DFT results

Within r2SCAN, the (11-20) surface of In2TeO6 in P321 (ending in 2 In over 2 O, from the bulk band edges) is found to have a VBM depth below vacuum of 7.41 eV. the Ba₄P₂O(001) surface in Cmce (top layer a half-occupied layer of Ba, then Ba, from the bulk band edges) was studied in HSE06, where its VBM depth below vacuum equals 2.12 eV. the Ba₂ZnSe₃(101) surface in Pnma (top layer Ba, then 2 Se and Se, from the bulk band edges) was studied in HSE06, where its VBM depth below vacuum equals 3.88 eV. Within HSE06, the C₃₆H₃₄N₂NiO₆(01-1) surface in P-1 (top layer H, then H (out of C₂OH), H, CH, H, H (out of CH₂), C₂H (out of C₃H₂), C (out of CN), N (out of CN), CH (out of C₃H₂), CH (out of CH₂), H, C, C₂O (out of C₂OH) and 3 H, from the bulk band edges) is found to have a VBM depth below vacuum of 5.06 eV.